Simulation summary

Compound	Symmetry	Method	Result
Cs₄MoRe₂O₁₂	#122	hybrid DFT (HSE06)	theoretical least direct gap 5.00 eV
AuOBr	#14	r2SCAN+D4	density 7.88 g/cm³; energy above competing phases 35 meV/atom